With r²SCAN+rVV10, we obtain for the etch step (*O)3SiF + H2S(g) → (*O)2SiF(SH) + *OH (H2S breaking the Si-O back bond) on amorphous SiO2 with 4.1 OH per nm² (at the Si that starts bonded to F at 1.58, O at 1.60, O at 1.61 and O at 1.63 Å, whose 1.63 Å bond breaks, 1.45 nm² cell) (remark: one patch of a glass that a learned potential made; one site of one small amorphous model; the reference surface relaxed to a lower form; the surface is metastable, as it has a lower form; charges from the smooth valence density) a Bader charge of the reacting O atom at the transition state of -1.54 e, a Bader charge of the reacting Si atom at the transition state of 3.17 e, a Bader charge of the reacting S atom at the transition state of -0.50 e and a Bader charge of the reacting H atom at the transition state of 0.54 e.
Calculations on the reaction WF6 → WF5* + F* at a full inhibitor layer of aniline (bound by aniline + OH* → C6H6N* + H2O; 4.5 per nm²), less one molecule per cell, on OH-terminated amorphous Al$_2$O$_3$ (7.2 OH nm⁻²) (slab cell with a surface area of 1.11 nm²) with r²SCAN+rVV10 (remark: an unconfirmed saddle; one patch of a glass that a learned potential made; the slab has a lower form) yield a Bader charge of the reacting O atom at the transition state of -1.47 e, a Bader charge of the reacting Al atom at the transition state of 2.60 e, a Bader charge of the reacting W atom at the transition state of 3.21 e and a Bader charge of the reacting F atom at the transition state of -0.87 e.
With r²SCAN+rVV10, we obtain for the etch step CH3Cl(g) → CH3 (on 1 O) + Cl (on 1 Hf) (CH3Cl breaking its C-Cl bond) on clean (-111)-oriented slab of monoclinic HfO$_2$ (A = 1.31 nm² per surface cell) a Bader charge of the reacting O atom at the transition state of -1.35 e, a Bader charge of the reacting Hf atom at the transition state of 2.70 e, a Bader charge of the reacting C atom at the transition state of 0.11 e and a Bader charge of the reacting Cl atom at the transition state of -0.56 e.